Calculated properties

Task: estimate the r²SCAN result for CaIn2I4 (space group Pnma).
Answer: bulk modulus 13 GPa

Q: What does r²SCAN give for HfBi (space group P4/nmm)?
A: The bulk modulus is 30 GPa.